First-principles data

a-InGaZnO$_{4}$ model prepared by cooling at 270 K/ps, O atom (bonded to 2 In and 1 Ga; 3.10 Å from the defect) at an O vacancy (charge +2; the missing O was bonded to 1 In, 1 Ga and 2 Zn; nearest metals Zn at 1.6 Å, In at 2.3 Å, Zn at 2.3 Å, Ga at 2.7 Å and In at 3.4 Å) | DFT-r2SCAN (remark: such values missed their lab check; a learned potential made the glass) | ¹⁷O quadrupolar coupling constant C_Q: 4.54 MHz | η (EFG): 0.70
monoclinic (P21/c) ZrO2, clamped to the polar phase's (011) plane at -2% biaxial strain, in its own lowest orientation | r2SCAN+rVV10 (remark: not checked against measurements) | pseudocubic lattice parameter, shortest axis: 5.154 Å | intermediate pseudo-cubic cell parameter: 5.165 Å | pseudocubic long-axis length: 5.404 Å
Si-I, Ti$_{i}$ defect, in the lowest form on its migration path | DFT-r2SCAN (remark: this method missed its lab check) | lowest eigenvalue of the elastic dipole tensor in charge state 0 (positive for lattice expansion): 3.1 eV | second-largest principal component of the elastic dipole tensor for charge state 0 (positive if the defect expands the lattice): 3.4 eV | largest principal value of the elastic dipole tensor in charge state 0 (positive for lattice expansion): 3.4 eV
gas-phase reaction MoOF4 + SiCl(OSiH3)3 → MoOClF3 + SiF(OSiH3)3, second reactant: a molecular model of a chloride; surface modeled: silica | ωB97M-V//ωB97X-D3(BJ) (remark: not checked against measurements) | heat of reaction ΔH at 298 K: -29.0 kJ/mol | ΔG$_{rxn}$ (100 °C, 1 bar): -26.8 kJ/mol | ΔG$_{rxn}$ (200 °C, 1 bar): -26.7 kJ/mol | ΔG$_{rxn}$ (300 °C, 1 bar): -26.7 kJ/mol | ΔG$_{rxn}$ (400 °C, 1 bar): -26.7 kJ/mol